Computed values

Within optPBE-vdW, CaPtZn2 in P4/mmm is found to have a softest optical mode frequency at q = 0 (negative if unstable) of -33.50 1/cm. Within SOGGA, RhNiP in F-43m, No. 216 is found to have a softest optical mode frequency at q = 0 (negative if unstable) of 250.8 1/cm. Al3N2As in P3m1 was studied in PET-OMAD-S (machine-learned potential), where its softest optical mode frequency at q = 0 (negative if unstable) equals 106.6 1/cm. TiWO5 in Amm2, No. 38 was studied in MACE-MPA-0 (machine-learned potential), where its softest optical mode frequency at q = 0 (negative if unstable) equals -364.2 1/cm. Within DFT-PBEsol, CuScAl4O8 in R3m, No. 160 is found to have a softest optical mode frequency at q = 0 (negative if unstable) of 82.50 1/cm. ordered Mg0.75Hg0.25S0.75Se0.25 in Cm, No. 8 was studied in DFT-PBEsol, where its softest optical mode frequency at q = 0 (negative if unstable) equals 34.95 1/cm. Pd2CuIn in P4/mmm, No. 123 was studied in DFT-r2SCAN, where its softest optical mode frequency at q = 0 (negative if unstable) equals 110.6 1/cm. Within SevenNet-l3i5 (machine-learned potential), Tl3TeBr in C2/m, No. 12 ((100) biaxial strain, ε = -1.5%) is found to have a softest optical mode frequency at q = 0 (negative if unstable) of 16.26 1/cm.